## molybdenum(111) (Im-3m)/MgAl2C2(0001) (P-3m1) interface
r²SCAN+rVV10 results
shortest interatomic distance across the interface: 2.14 Å
interface dipole: 0.96 eV

## molybdenum disilicide (001) (I4/mmm)/indium tantalate (010) (P2/c) interface
r²SCAN+rVV10 results
shortest interatomic distance across the interface: 1.71 Å
interface dipole: 0.89 eV

## Co2FeSi(110) (Fm-3m)/scandium(III) selenide (001) (Fddd) interface
r²SCAN+rVV10 results
shortest interatomic distance across the interface: 2.50 Å
interface dipole: 0.64 eV

## P-421m AgYTe2(001) on P3121 GeO2(10-11)
r²SCAN+rVV10 results
shortest interatomic distance across the interface: 2.06 Å

## aluminum diboride (10-11) (P6/mmm)/zirconium oxysulfide (110) (P2_13) interface
r²SCAN+rVV10 results
shortest interatomic distance across the interface: 1.83 Å
interface dipole: -0.18 eV

## lutetium(10-11) (P6_3/mmc)/YAG(110) (Ia-3d) interface
r²SCAN+rVV10 results
shortest interatomic distance across the interface: 2.09 Å

## barium oxide (100) (Fm-3m)/boron phosphide (100) (F-43m) interface
r²SCAN+rVV10 results
shortest interatomic distance across the interface: 1.35 Å
interface dipole: -3.40 eV

## Cu3Al(001) (Pmmn)/tungsten trioxide (001) (P4/nmm) interface
r²SCAN+rVV10 results
shortest interatomic distance across the interface: 1.76 Å
interface dipole: -1.48 eV

## molybdenum ditelluride (001) (P2_1/m)/SiGe(110) (F-43m) interface
r²SCAN+rVV10 results
shortest interatomic distance across the interface: 2.65 Å
interface dipole: -0.15 eV

## platinum(100) (Fm-3m)/strontium molybdate (001) (I4_1/a) interface
r²SCAN+rVV10 results
shortest interatomic distance across the interface: 2.11 Å
interface dipole: 1.46 eV

## YbIn(110) (Pm-3m)/lanthanum aluminate (11-20) (R-3c) interface
r²SCAN+rVV10 results
shortest interatomic distance across the interface: 2.36 Å
interface dipole: 0.79 eV

## copper(111) (Fm-3m)/gold(III) oxide (110) (Fdd2) interface
r²SCAN+rVV10 results
shortest interatomic distance across the interface: 1.89 Å
interface dipole: -1.14 eV

## copper(II) sulfide (0001) (P6_3/mmc)/tantalum(V) nitride (001) (Cmcm) interface
r²SCAN+rVV10 results
shortest interatomic distance across the interface: 1.96 Å
interface dipole: 1.80 eV

## Pm-3m TmAu(110) on I41/amd ZrSiO4(110)
r²SCAN+rVV10 results
shortest interatomic distance across the interface: 2.17 Å
interface dipole: -0.50 eV

## Nb3Te(110) (Pm-3n)/Si3Ge(112) (P-4m2) [diamond structure (110)] interface
r²SCAN+rVV10 results
shortest interatomic distance across the interface: 2.54 Å
interface dipole: -1.58 eV

## C2/m CuAl(001) on Immm CsO(011)
r²SCAN+rVV10 results
shortest interatomic distance across the interface: 3.39 Å
interface dipole: 2.78 eV

## Nb5N6(10-10) (P6_3/mcm)/zirconia(001) (P4_2/nmc) interface
r²SCAN+rVV10 results
shortest interatomic distance across the interface: 2.07 Å
interface dipole: -0.65 eV

## titanium nitride (100) (Fm-3m)/zinc pyrovanadate (021) (C2/m) interface
r²SCAN+rVV10 results
shortest interatomic distance across the interface: 1.88 Å
interface dipole: -2.72 eV

## tantalum nitride (10-11) (P-62m)/potassium peroxide (111) (Cmce) interface
r²SCAN+rVV10 results
shortest interatomic distance across the interface: 1.92 Å
interface dipole: 2.41 eV

## P63/mmc Zr(10-11) on Ia-3d Y3Al5O12(110)
r²SCAN+rVV10 results
shortest interatomic distance across the interface: 2.04 Å

## AuSn(10-10) (P6_3/mmc)/zinc silicon arsenide (100) (I-42d) interface
r²SCAN+rVV10 results
shortest interatomic distance across the interface: 2.56 Å
interface dipole: -0.54 eV

## Co2MnSi(110) (Fm-3m)/chromium nitride (100) (Fm-3m) interface
r²SCAN+rVV10 results
shortest interatomic distance across the interface: 2.01 Å
interface dipole: 0.96 eV

## Cmcm NiB(111) on F-43m GaP(110)
r²SCAN+rVV10 results
shortest interatomic distance across the interface: 1.95 Å
interface dipole: 0.65 eV

## gallium oxide (10-11) (R-3c)/beryllium oxide (10-10) (P6_3mc) interface
r²SCAN+rVV10 results
shortest interatomic distance across the interface: 1.62 Å

## TaNi3(001) (Pmmn)/rhodium trifluoride (0001) (R-3c) interface
r²SCAN+rVV10 results
shortest interatomic distance across the interface: 1.96 Å
interface dipole: -1.80 eV

## diplatinum silicide (101) (I4/mmm)/hafnium oxide (111) (Fm-3m) interface
r²SCAN+rVV10 results
shortest interatomic distance across the interface: 2.25 Å
interface dipole: 0.47 eV

## tantalum diboride (0001) (P6/mmm)/titanium dioxide (112) (I4_1/amd) interface
r²SCAN+rVV10 results
shortest interatomic distance across the interface: 1.98 Å
interface dipole: -0.48 eV

## SrAg5(0001) (P6/mmm)/Al6Ge5(10-11) (R-3c) interface
r²SCAN+rVV10 results
shortest interatomic distance across the interface: 2.57 Å

## titanium disilicide (001) (Fddd)/manganese phosphorus trisulfide (001) (C2/m) interface
r²SCAN+rVV10 results
shortest interatomic distance across the interface: 2.50 Å
interface dipole: -0.61 eV

## LaPb3(111) (Pm-3m)/Ag2SiS3(10-1) (P2_1/c) interface
r²SCAN+rVV10 results
shortest interatomic distance across the interface: 2.82 Å
interface dipole: -0.59 eV

## tantalum nitride (100) (Fm-3m)/magnesium tantalate (100) (P4_2/mnm) interface
r²SCAN+rVV10 results
shortest interatomic distance across the interface: 1.99 Å
interface dipole: -1.78 eV

## Ru2B3(10-11) (P6_3/mmc)/strontium selenide (100) (Fm-3m) interface
r²SCAN+rVV10 results
shortest interatomic distance across the interface: 2.45 Å
interface dipole: 1.51 eV